{"formula": "α-cristobalite SiO₂(101) with 4.9 NH₂ per nm²", "case": "etch step (*O)3SiF + HF(g) + NH3(g) → (*O)2SiF2 + *OH + NH3(g) (HF breaking the Si-O back bond, with NH3 as the proton's relay), 1.63 nm² slab model", "xc": "HSE06-D3(BJ)//r2SCAN+rVV10 with a CCSD(T) cluster correction", "remark": "not checked against measurements; a better way to the gas may need less; the surface is metastable, as it has a lower form", "energy required to desorb the volatile reaction product [eV]": 0.30}
{"formula": "alpha-Al₂O₃", "case": "F–N complex (F_O–N_O), charge +1, spin 1/2, about C1 symmetry, nucleus: Al with 4 O at 1.78 to 1.94 Å and 1 N at 1.88 Å, 1.88 Å from the atom with the most spin", "xc": "r2SCAN on HSE06 geometries", "remark": "the isotropic part lacks core polarization", "²⁷Al isotropic hyperfine coupling constant [MHz]": -30.5, "²⁷Al dipolar hyperfine coupling b (A∥ = a_iso + 2b) [MHz]": 1.15}
{"formula": "In–P oxidation by H₂O₂(aq) in InP modeled as the In(OH)₂(H₂O)-PH₂ cluster", "case": "with 6 extra water molecules treated explicitly, 1 mol L⁻¹ etchant, oxidation via a multistep mechanism", "xc": "ωB97M-V/SMD//B3LYP-D4", "remark": "this method missed its lab check; probably too high, as this functional overestimates saddles with a long O-O bond; includes the metal's uptake of water; the metal may hold too few waters", "Gibbs free energy of TS2 (P–O bond formation, In–P and O–O bond cleavage) relative to the separated reactants at 25 °C [kJ mol⁻¹]": 101.3}
{"formula": "wurtzite GaN", "sg": "P63mc", "case": "Ca on Ga's site next to interstitial Be, charge +1, atom: Ca with 4 N at 2.22 to 2.29 Å, part of the defect", "xc": "PBEsol ΔSCF on r2SCAN geometries", "remark": "such values missed their lab check, which had only other elements", "Ca 2p core-level shift with respect to Ca_Ga in the -1 charge state [eV]": 1.07}
{"formula": "a-InGaZnO (In:Ga:Zn = 1:1:4)", "case": "O atom (bonded to 1 In, 1 Ga and 2 Zn; 2.95 Å from the defect) at an O vacancy holding two H (charge 0; as two H on metals; the missing O was bonded to 1 In, 1 Ga and 2 Zn; nearest metals Ga at 1.8 Å, Zn at 2.1 Å, In at 2.4 Å, Zn at 2.6 Å and Ga at 3.3 Å)", "xc": "HSE06 on r2SCAN geometries", "remark": "such values missed their lab check; a learned potential made the glass", "¹⁷O quadrupole coupling constant (C_Q) [MHz]": -2.65}
{"formula": "zircon-type ZrSiO₄", "case": "Re-on-Si substitution (Re_Si)", "xc": "DD-RSH-CAM", "nearest-neighbour Re–O distance, charge state 0 [Å]": 1.86, "magnitude of the Re displacement from its lattice site for defect charge 0 [Å]": 0.00, "nearest-neighbour Re–O distance, charge state -1 [Å]": 1.90, "magnitude of the Re displacement from its lattice site for defect charge -1 [Å]": 0.00, "nearest-neighbour Re–O distance, charge state -3 [Å]": 1.83, "magnitude of the Re displacement from its lattice site for defect charge -3 [Å]": 0.63}
{"formula": "monoclinic HfO2", "sg": "P21/c", "case": "Sr on Hf's site next to interstitial Cu, charge +2, spin 1/2, about C1 symmetry, nucleus: Hf with 7 O at 2.01 to 2.33 Å, 2.08 Å from the atom with the most spin", "xc": "PBEsol on HSE06 geometries", "remark": "the isotropic part lacks core polarization", "A_iso(¹⁷⁷Hf) [MHz]": -20.1, "dipolar ¹⁷⁷Hf hyperfine coupling constant T (A∥ = a_iso + 2T) [MHz]": -0.73}
{"formula": "Si₀.₅Ge₀.₅(100) p(2×2) buckled-dimer surface with 19.6 O atoms nm⁻² adsorbed on the initially clean surface", "case": "reaction H2O(g) → O(surface) + H2(g), A = 1.23 nm² per surface cell", "xc": "r2SCAN+rVV10", "remark": "this method missed its lab check on metals; a rebuilt layer, which a real surface needn't reach; one random arrangement of the alloy", "mean energy change of the reaction on going from zero to this coverage [eV]": -1.62}
{"formula": "elementary step Al(CH₃CH(CH₂)CH₃)2* + NiCl₂* → Al(CH₃CH(CH₂)CH₃)2Cl* + NiCl* over NiAl(100) with Al termination", "xc": "harmonic transition-state theory on r2SCAN+rVV10//rev-vdW-DF2", "remark": "the same calculation in rev-vdW-DF2 missed its lab check on barriers", "log10(kf/s⁻¹) at 200 °C, per site at unit coverages": 5.4, "log10(kf/s⁻¹) at 300 °C, per site at unit coverages": 6.7, "log10(kf/s⁻¹) at 400 °C, per site at unit coverages": 7.6, "lg(k_rev/s⁻¹) at 300 °C, site-normalised, unit coverages": 8.1}
{"formula": "a-In-Ga-O (cation ratio In:Ga = 1:2)", "case": "O vacancy with one H 2.5 Å away (charge 0; as H on metal; the missing O was bonded to 1 In and 3 Ga; the metals nearest to the vacant site are Ga at 1.8 Å, Ga at 2.0 Å, Ga at 2.3 Å, In at 2.6 Å and Ga at 3.2 Å)", "xc": "r2SCAN", "remark": "not checked against measurements; a learned potential made the glass; this form is never the stable one in HSE06", "rms width of the whole ESR spectrum from In, Ga and H hyperfine coupling [mT]": 84.7, "root-mean-square width of the entire electron spin resonance spectrum arising from indium, gallium and hydrogen hyperfine interactions (neglecting the nucleus that broadens it most) [mT]": 14.2, "spin participation number divided by the number of atoms in the cell (N ≈ 180)": 0.034}
{"formula": "saddle point for the gas-phase HfI₄ + CH₃CH₂OH → Hf(CH₃CH₂O)I₃ + HI protonolysis reaction", "case": "on the singlet potential energy surface", "xc": "ωB97X-D3(BJ)", "r_Hf–I (breaking bond) [Å]": 3.10, "Mayer bond order of the breaking Hf–I bond": 0.40, "r_H–O (breaking bond) [Å]": 1.50, "Mayer bond order of the breaking H–O bond": 0.15, "length of the forming Hf–O bond [Å]": 1.98, "Mayer bond order between the bond-forming Hf and O atoms": 0.90}
{"formula": "transition state for the gas-phase ligand-exchange reaction TiF₄ + SiCl(CH₃)₃ → TiClF₃ + SiF(CH₃)₃", "case": "on the singlet potential energy surface", "xc": "ωB97X-D3(BJ)", "imaginary frequency magnitude [cm⁻¹]": 175, "total Hirshfeld charge of the reactant 1 fragment [e]": -0.14}
{"formula": "the reaction Ru(CH2CHCHCH2)(CO)3* → Ru(CH2CHCHCH2)(CO)2* + CO* on Ru(0001) precovered with 1.9 CH2CHCHCH2 per nm²", "case": "1.59 nm² cell", "xc": "optB88-vdW//rev-vdW-DF2", "remark": "the same calculation in rev-vdW-DF2 missed its lab check on clean surfaces' barriers; a ligand is bound by another atom than usual", "forward activation barrier from the adsorbed reactant [eV]": 0.33}
{"formula": "glassy In₂O₃", "case": "one He atom", "xc": "r2SCAN+rVV10", "remark": "not checked against measurements; a learned potential made the glass; in some cells a lower path may be missing", "median permeation activation energy EP (5 cells, maximum along the most favorable pathway through the glass, measured from the free gas) [eV]": 1.80, "activation energy for permeation with ZPE correction (peak of the most favourable route through the glass, measured from the free gas, median across 5 cells) [eV]": 1.89, "migration barrier from the lowest-energy site to the highest saddle point on the most favorable path through the glass, median across 5 simulation cells [eV]": 1.42, "E_diff incl. ZPE (top of easiest path through the glass vs. lowest site, median of 5 cells) [eV]": 1.45}
{"formula": "β-Ga₂O₃", "sg": "C2/m, monoclinic", "case": "Ca–Sn complex (Ca_Ga–Sn_Ga), charge +1, spin 1/2, on the Ga site with 6 O at a mean 2.00 Å and the Ga site with 6 O at a mean 2.00 Å, about C1 symmetry, nucleus: O with 3 Ga at 1.86 to 1.95 Å, 2.76 Å from the atom with the most spin", "xc": "r2SCAN on HSE06 geometries", "CQ(¹⁷O) [MHz]": 6.12, "integrated spin magnetization in the atom's Voronoi volume [electrons]": 0.061}
{"formula": "HfZrO4", "sg": "Pc", "case": "F on O's site next to Ti on Hf's site, polar orthorhombic phase, Hf and Zr in alternate (001) planes, charge 0, spin 1/2, on the O site with 2 Hf and 1 Zr at a mean 2.11 Å, about C1 symmetry, nucleus: Zr with 7 O at 2.04 to 2.25 Å, 3.35 Å from the atom with the most spin", "xc": "PBEsol on HSE06 geometries", "remark": "hardly checked against measurements for such a metal; the isotropic part lacks core polarization", "b(⁹¹Zr) (axial hf coupling, A∥ = a + 2b) [MHz]": -0.04}
{"formula": "near-interfacial oxygen vacancy in the HfO₂/GaN(0001) system", "case": "depth 0.8 Å in a-HfO₂ from interface 1 with the Ga face (0001) of GaN", "xc": "TASK", "remark": "one site in one model; includes a wider rearrangement of the stack; a lower structure may be missing; the same calculation in HSE06 missed its lab check", "+2/0 CTL relative to the GaN VBM [eV]": 1.56}
{"formula": "4H-SiC", "sg": "P6₃mc, hexagonal", "case": "N–Si complex (N_C–Si_C), 4H polytype, charge 0, spin 1/2, on the hexagonal site of C and the quasi-cubic site of C, about Cs symmetry, nucleus: C with 4 Si at 1.87 to 1.91 Å, 3.53 Å from the atom with the most spin, mean of 2 alike", "xc": "HSE06", "remark": "this charge is never the stable one", "¹³C isotropic hyperfine parameter a_iso [MHz]": 19.6, "b(¹³C) (where A∥ = a + 2b) [MHz]": 0.22, "integrated spin magnetization in the atom's Voronoi volume [electrons]": 0.004, "s-projected spin magnetization within the atom's PAW sphere [electrons]": 0.003, "local p-channel spin population (PAW-sphere projection) [electrons]": -0.001}
{"formula": "wurtzite AlN", "sg": "P6₃mc, hexagonal", "case": "Mg–S complex (Mg_Al–S_N), charge +1, spin 1/2, about Cs symmetry, nucleus: N with 4 Al at 1.87 to 1.90 Å, 2.92 Å from the atom with the most spin, mean of 2 alike", "xc": "DD-PBE0 on HSE06 geometries", "isotropic ¹⁴N hfcc [MHz]": 1.72, "dipolar hyperfine coupling T of ¹⁴N (A∥ = A_iso + 2T) [MHz]": 2.52, "¹⁴N quadrupole coupling constant e²qQ/h [MHz]": 0.14, "integrated spin magnetization in the atom's Voronoi volume [electrons]": 0.043}
{"formula": "single Pd adatom at a close-packed step of Mo(110)", "xc": "r2SCAN+rVV10", "remark": "the slab's magnetism may be an artefact", "distance to the nearest Mo atom at the step's foot [Å]": 2.58, "Bader charge at the foot of the step [e]": -0.63, "absolute Hirshfeld spin moment at the foot of the step [μB]": 0.00}
{"formula": "bare Ir(111)", "case": "ordered monolayer of the carboxylic acid C7H5F9O2 (R-COOH → RCOO* + ½ H2, R = 1H,1H,2H,2H-perfluorohexyl)", "xc": "rev-vdW-DF2", "remark": "not checked against measurements; a thicker slab probably binds a little more strongly; a small difference, which magnifies errors", "differential reaction energy per molecule from 2.24 to 2.62 molecules/nm² (negative = favorable) [eV]": -1.3, "differential reaction energy per molecule from 2.62 to 3.14 molecules/nm² (negative = favorable) [eV]": -1.3}
{"formula": "Si-I", "case": "Au–Cr complex (Au_Si–Crᵢ), M_tot = 2 μ_B at q = +1, M_tot = 3 μ_B at q = 0", "xc": "HISS", "remark": "may be a broken-symmetry spin state; such values missed their lab check", "relaxation energy in charge state +1, from the equilibrium geometry of charge state 0 [eV]": 0.09, "Huang–Rhys factor in charge state +1, starting from the geometry of charge state 0": 3.2, "ħΩ (charge +1, +1/0 configuration coordinate) [meV]": 29, "relaxation energy in charge state 0, from the equilibrium geometry of charge state +1 [eV]": 0.09, "Huang–Rhys factor in charge state 0, starting from the geometry of charge state +1": 3.2, "ħΩ (charge 0, +1/0 configuration coordinate) [meV]": 30}
{"formula": "InGaZnO₄ (amorphous, low density, 5.24 g/cm³)", "case": "In atom (neighbours O at 2.11, 2.15, 2.16, 2.19, 2.27 and 2.35 Å; nearest metal In at 3.14 Å; 4.57 Å from the defect) at an O vacancy holding one H (charge 0; as H on metal; the missing O was bonded to 2 In and 2 Zn; nearest metals Zn at 1.8 Å, Zn at 2.0 Å, Ga at 3.3 Å, In at 3.3 Å and In at 3.4 Å)", "xc": "HSE06 on r2SCAN geometries", "remark": "a learned potential made the glass; it may ionize in a larger cell; this form is never the stable one in HSE06", "s-projected atomic spin population (PAW sphere) [electrons]": 0.004, "l = 1 projected spin population in the atom's PAW augmentation sphere [electrons]": 0.000, "spin-up minus spin-down d occupation in the atom's PAW sphere [electrons]": 0.000}
{"formula": "decomposition of Rh(CH₂CHCH₂)(CO)₂* to Rh(CO)₂* + CH₂CHCH₂* on the (110) face of RhAl terminated by both aluminum and rhodium and carrying 15.8 Al adatoms per square nanometer", "case": "lateral cell area: 1.01 nm²", "xc": "RPBE//rev-vdW-DF2", "remark": "the surface itself rearranges; DFT didn't follow the whole path; the saddle is mainly another motion than the bond's breaking; it binds differently on the clean surface", "coverage-induced shift of the transition-state energy from its clean-surface value, both relative to the gas phase [eV]": 0.33}
{"formula": "amorphous In-Ga-Zn oxide (In:Ga:Zn = 2:1:3)", "case": "Zn atom (bonded to 4 O; 3.82 Å from the defect) at an O vacancy (charge 0; the missing O was bonded to 2 In and 1 Zn; nearest metals Zn at 1.3 Å, In at 2.1 Å, In at 2.2 Å, Ga at 2.9 Å and Ga at 3.0 Å)", "xc": "HSE06 on r2SCAN geometries", "remark": "such values missed their lab check; a learned potential made the glass", "⁶⁷Zn quadrupole coupling C_Q (eQV_zz/h) [MHz]": 21.0}
{"formula": "glassy MgSiO₃", "case": "reaction Mg-O + H2 → Mg-H + H-O of one molecule with one Mg-O bond, site: one bond selected for low TS energy, length: 1.91 Å, attacked Mg neighbours: 5 O, leaving O neighbours: 1 Si + 2 Mg, angles to the bond at O: 88°, 170°", "xc": "transition-state theory on r2SCAN+rVV10", "remark": "not checked against measurements; a learned potential made the glass; other bonds change too; the search is unsure in glasses with a metal; rough, as the saddle's unstable mode wasn't resolved; the attacked bond doesn't fully break; no tunnelling or back reaction", "log10 rate coefficient (s⁻¹, molecule already at the bond, 400 °C)": 1.2, "reaction rate per bond at 400 °C in equilibrium with a gas reservoir at 1 bar (log10 of the value in s⁻¹)": -3.3, "log10 rate coefficient (s⁻¹, molecule already at the bond, 900 °C)": 5.4, "reaction rate per bond at 900 °C in equilibrium with a gas reservoir at 1 bar (log10 of the value in s⁻¹)": 1.0}
{"formula": "an O dangling bond (backed by one Ge) with F in place of the O near the interface of GeO2 on Ge(001)", "case": "5.0 Å into the amorphous GeO2 from interface 2", "xc": "HSE06", "remark": "one site in one model", "net magnetic moment (spin only) in charge state 0 [μB]": 0.00, "nearest-neighbour distance of the F atom (F–Ge), q = 0 [Å]": 1.704, "q_IAO(F), charge state 0 [e]": -0.52}
{"formula": "the aqueous reaction S(O)2(OH)(OOH) + H16OSi10 (SMILES O[SiH]1[SiH]2[SiH2][SiH]3[SiH2][SiH]([SiH2]2)[SiH2][SiH]1[SiH2]3) → H2SO4 + H16O2Si10 (SMILES O[SiH]1O[SiH]2[SiH2][SiH]3[SiH2][SiH]([SiH2]2)[SiH2][SiH]1[SiH2]3)", "case": "undissociated molecules at 1 mol/L in pure water, no explicit solvent", "xc": "r2SCAN-D4/SMD//B3LYP-D4", "remark": "checked against only a few measurements", "Gibbs free energy of reaction at 25 °C [kJ mol⁻¹]": -502.3}
{"formula": "homogeneous gas reaction CrO₂Cl₂ + BCl₃ → CrO(BCl₂O)Cl₃ (addition route)", "xc": "PBE0-D3(BJ)//ωB97X-D3(BJ)", "remark": "not checked against measurements; part of the path wasn't followed, so the barrier may be higher", "H(TS) − ΣH(isolated starting reactants) at 298 K for step 2 of 2 on the singlet path [kJ mol⁻¹]": 46.4}
{"formula": "a-In-Ga-O (cation ratio In:Ga = 2:1)", "case": "O atom (bonded to 3 In and 1 Ga at 1.83 to 2.26 Å) (the higher in coupling of 2 such), sample 3, generated by quenching, no defect introduced", "xc": "r2SCAN with semicore states", "remark": "such values missed their lab check; a learned potential made the glass", "¹⁷O quadrupole coupling constant (C_Q) [MHz]": -1.49}
{"formula": "OH on S's site in free-standing monolayer PdS2 (pentagonal)", "xc": "r2SCAN+rVV10", "charge state with the lowest formation energy at midgap EF [e]": 0.00}
{"formula": "a-InGaZnO (In:Ga:Zn = 5:1:6)", "case": "Zn atom (bonded to 4 O; to 5 O without the defect; 3.89 Å from the defect) at interstitial H (charge -1; as a hydroxyl; nearest metals In at 2.6 Å, In at 2.6 Å, In at 2.6 Å, Ga at 2.7 Å and Zn at 2.9 Å)", "xc": "HSE06 on r2SCAN geometries", "remark": "such values missed their lab check; a learned potential made the glass; it may ionize in a larger cell; metals trap two of the electrons, and in HSE06 such forms are almost never as stable as charge +1; includes a lasting rearrangement of the glass; the sign means little, as η is near 1", "⁶⁷Zn quadrupole coupling C_Q (eQV_zz/h) [MHz]": -16.2}